* gas-phase ligand exchange Nb((CH3)3CN)(N(CH3)2)3 + Zn(C2H5)2 → Nb((CH3)3CN)(N(CH3)2)2(C2H5) + Zn(N(CH3)2)(C2H5): ωB97X-D3(BJ) distance between the newly bonded Nb and C atoms in the first product 2.18 Å, BO_Mayer(Nb–C) of the new bond in product 1 0.98, first product's Hirshfeld charge on niobium 0.76 e, distance between the newly bonded Zn and N atoms in the second product 1.82 Å, second-product Mayer bond order for the newly created Zn–N bond 0.98, Zn Hirshfeld charge (product 2) 0.50 e
* gas-phase ligand-exchange reaction Nb(CH3)3Cl2 + BH3 → NbH(CH3)2Cl2 + BH2CH3: ωB97X-D3(BJ) length of the reacting Nb–C bond in the first reactant 2.13 Å, BO_Mayer(Nb–C) of the reacting bond in reactant 1 1.13, Hirshfeld charge of Nb in the first reactant 0.79 e, R_B–H (reacting bond in reactant 2) 1.20 Å, Mayer bond order of the reacting B-H bond in the second reactant 0.98, net atomic charge of B in the second reactant from Hirshfeld analysis 0.18 e